Simulation summary

Q: What does r2SCAN give for Ga₂O₈PbZn₃ (C2/m, No. 12)?
A: The bulk modulus is 168 GPa.

Task: estimate the r2SCAN result for Hf₂OsTi₃ (P3₁12, No. 151).
Answer: density 10.71 g/cm³, energy above competing phases 129 meV/atom, cohesive energy 5.98 eV/atom and states at Fermi level 1.04 per eV per atom

Task: estimate the r2SCAN result for Cl₆CrNbTl₂ (C2/m, No. 12).
Answer: formation energy -1.3 eV/atom

Q: What does r2SCAN+rVV10 give for CsNiBr₃ (cesium nickel bromide) (P6₃/mmc, No. 194)?
A: The density is 5.01 g/cm³ and the cohesive energy is 3.28 eV/atom.

Task: estimate the r2SCAN+rVV10 result for ClRhSe (P3̄m1, No. 164).
Answer: formation energy -0.8 eV/atom

Q: What does r2SCAN+U give for FePdF6 (P-1)?
A: The spin polarisation of a current along its best direction is 0.0 %, the largest altermagnetic splitting is 0.00 eV and the mean altermagnetic splitting is 0.000 eV.

Task: estimate the r2SCAN result for BiLaSb₄ (P2₁/m, No. 11).
Answer: shear modulus 19 GPa and Young's modulus 49 GPa

Q: What does r2SCAN give for FeHf₂Re₃ (P6₃/mmc, No. 194)?
A: The formation energy is -0.4 eV/atom.

Task: estimate the r2SCAN result for Be₂CrN₃ (P6₃/mmc, No. 194).
Answer: volume 8 Å³/atom

Q: What does r2SCAN+rVV10 give for CCr₂Na₂P₂ (I4/mmm, No. 139)?
A: The shear modulus is 44.3 GPa and the Young's modulus is 111 GPa.

Q: What does r2SCAN+D4 give for H₂O₅Si₂Zr (C2, No. 5)?
A: The static dielectric constant is 5.

Task: estimate the r2SCAN result for Rb2IrO3 (P21/m).
Answer: volume 24 Å³/atom

Q: What does r2SCAN give for Li₁₀Ni₂Pt₃Sb₅ (C2, No. 5)?
A: The density is 7.61 g/cm³, the energy above competing phases is 25 meV/atom, the cohesive energy is 3.38 eV/atom and the states at Fermi level is 0.34 per eV per atom.

Q: What does r2SCAN give for SbO(PO4) (C2/c)?
A: The density is 4.43 g/cm³, the energy above competing phases is -105 meV/atom and the cohesive energy is 4.82 eV/atom.

Task: estimate the r2SCAN result for CaEu₃H₂N₂ (Cm, No. 8).
Answer: formation energy -0.9 eV/atom

Task: estimate the r2SCAN result for TlCr2Te4 (Fd-3m).
Answer: formation energy -0.4 eV/atom

Task: estimate the r2SCAN result for Nb₃Zr (Fm3̄m, No. 225).
Answer: density 8.07 g/cm³, energy above competing phases 94 meV/atom, cohesive energy 6.15 eV/atom and states at Fermi level 1.74 per eV per atom

Task: estimate the HSEsol result for Ba₂Li₅Sb₃ (R3m, No. 160).
Answer: formation energy -1.0 eV/atom

Q: What does PBE give for CCoLa (P4₂/mmc, No. 131)?
A: The volume is 17 Å³/atom.

Task: estimate the PBE result for Ba₂P₂Zn (Ibam, No. 72).
Answer: volume 29 Å³/atom

Task: estimate the r2SCAN result for B₂NdRh₆Tl (Fm3̄m, No. 225).
Answer: density 11.17 g/cm³, energy above competing phases 41 meV/atom and states at Fermi level 0.64 per eV per atom

Q: What does r2SCAN+rVV10 give for CuSc2InS4 (Cmcm)?
A: The formation energy is -1.5 eV/atom.

Task: estimate the r2SCAN+U result for InVF3 (R-3).
Answer: theoretical least direct gap 1.28 eV

Q: What does r2SCAN+rVV10 give for Ba₂Bi₂OYb₂ (I4/mmm, No. 139)?
A: The volume is 30 Å³/atom.